DFT results

[DFT-HSE06] ferroelectric orthorhombic HfO2, tantalum incorporated on the hafnium sublattice complexed with aluminum incorporated on the hafnium sublattice (TaHf–AlHf), in its lowest form at each charge (remark: the supercell may bias an open shell's anisotropy; not checked against measurements): slope of the formation energy with tensile biaxial strain in the (001) plane (charge +1, Fermi level at the valence band top) = 113 meV/%, slope of the formation energy with tensile strain under uniaxial stress along [100] (charge +1, Fermi level at the valence band top) = -8 meV/%
[DFT-HSE06] α-Al2O3 [R-3c], Y on Al's site next to Zn on Al's site, in its lowest form at each charge (remark: the supercell may bias an open shell's anisotropy; not checked against measurements): slope of the formation energy with tensile biaxial strain in the (001) plane (charge 0) = -548 meV/%, slope of the formation energy with tensile strain under uniaxial stress along [100] (charge 0, minimum over orientations) = -230 meV/%, slope of the formation energy with tensile strain under uniaxial stress along [100] (charge 0, maximum over orientations) = -166 meV/%
[DFT-r2SCAN] α-quartz SiO2 [P3221], Mg on Si's site next to N on O's site, in its lowest form at each charge (remark: the supercell may bias an open shell's anisotropy; depends on the cell's size; not checked against measurements): slope of the formation energy with tensile biaxial strain in the (001) plane (charge +1, Fermi level at the valence band top) = -24 meV/%, slope of the formation energy with tensile strain under uniaxial stress along [100] (charge +1, Fermi level at the valence band top, minimum over orientations) = -24 meV/%, slope of the formation energy with tensile strain under uniaxial stress along [100] (charge +1, Fermi level at the valence band top, maximum over orientations) = 0 meV/%